Computed values

When TaMnCa₂O₆ (space group P2₁/m) is calculated with PBEsol+DMFT at 600 K, paramagnetic, the largest instantaneous local moment along one axis by DMFT is 3.99 μB, the paramagnet's largest lasting local moment along one axis by DMFT is 3.9 μB and the gap of the paramagnet by DMFT is 1.5 eV.
We ran PBEsol+DMFT at 600 K, paramagnetic on W₂NiLi₂O₈ (space group P-1) and found that its largest instantaneous local moment along one axis by DMFT is 1.90 μB, its paramagnet's largest lasting local moment along one axis by DMFT is 1.9 μB and its gap of the paramagnet by DMFT is 3.5 eV.
When δ-Mn₂GeO₄ is calculated with PBEsol+DMFT at 600 K, paramagnetic, the largest instantaneous local moment along one axis by DMFT is 4.86 μB, the paramagnet's largest lasting local moment along one axis by DMFT is 4.8 μB and the gap of the paramagnet by DMFT is 3.1 eV.
We ran PBEsol+DMFT at 600 K, paramagnetic on Cr₃AlLi₄O₈ (space group P2/m) and found that its largest instantaneous local moment along one axis by DMFT is 3.05 μB, its paramagnet's largest lasting local moment along one axis by DMFT is 2.9 μB and its gap of the paramagnet by DMFT is 2.9 eV.
When Mn₄Y₂Ba₂O₁₁ (space group Cmmm) is calculated with PBEsol+DMFT at 600 K, paramagnetic, the largest instantaneous local moment along one axis by DMFT is 3.95 μB, the paramagnet's largest lasting local moment along one axis by DMFT is 3.9 μB and the gap of the paramagnet by DMFT is 1.2 eV.
We ran PBEsol+DMFT at 600 K, paramagnetic on cubic perovskite MnCsCl₃ and found that its largest instantaneous local moment along one axis by DMFT is 4.87 μB, its paramagnet's largest lasting local moment along one axis by DMFT is 4.9 μB and its gap of the paramagnet by DMFT is 4.3 eV.
When trirutile Cr₂TeO₆ is calculated with PBEsol+DMFT at 600 K, paramagnetic, the largest instantaneous local moment along one axis by DMFT is 3.07 μB, the paramagnet's largest lasting local moment along one axis by DMFT is 2.9 μB and the gap of the paramagnet by DMFT is 1.8 eV.
When güggenite (MgCu₂O₃) is calculated with PBEsol+DMFT at 600 K, paramagnetic, the largest instantaneous local moment along one axis by DMFT is 0.94 μB and the lasting local moment by DMFT is 0.9 μB.
When MoTiBr₂Cl₄ (space group C2/m) is calculated with PBEsol+DMFT at 600 K, paramagnetic, the largest instantaneous local moment along one axis by DMFT is 3.03 μB, the paramagnet's largest lasting local moment along one axis by DMFT is 2.8 μB and the gap of the paramagnet by DMFT is 0.9 eV.
When CrI₂ (space group C2/m) is calculated with PBEsol+DMFT at 600 K, paramagnetic, the largest instantaneous local moment along one axis by DMFT is 4.14 μB, the paramagnet's largest lasting local moment along one axis by DMFT is 4.1 μB and the gap of the paramagnet by DMFT is 0.9 eV.
When InCrB₂O₆ (space group R-3) is calculated with PBEsol+DMFT at 600 K, paramagnetic, the largest instantaneous local moment along one axis by DMFT is 3.10 μB, the paramagnet's largest lasting local moment along one axis by DMFT is 3.0 μB and the gap of the paramagnet by DMFT is 3.2 eV.
We ran PBEsol+DMFT at 600 K, paramagnetic on trirutile VTa₂O₆ and found that its largest instantaneous local moment along one axis by DMFT is 3.00 μB, its paramagnet's largest lasting local moment along one axis by DMFT is 2.9 μB and its gap of the paramagnet by DMFT is 2.3 eV.
We ran PBEsol+DMFT at 600 K, paramagnetic on MnRh2O4 (space group Fd-3m) and found that its largest instantaneous local moment along one axis by DMFT is 4.82 μB, its paramagnet's largest lasting local moment along one axis by DMFT is 4.8 μB and its gap of the paramagnet by DMFT is 2.2 eV.
We ran PBEsol+DMFT at 600 K, paramagnetic on MoCrO₄ (space group Cmmm) and found that its largest instantaneous local moment along one axis by DMFT is 3.10 μB, its paramagnet's largest lasting local moment along one axis by DMFT is 2.9 μB and its gap of the paramagnet by DMFT is 0.0 eV.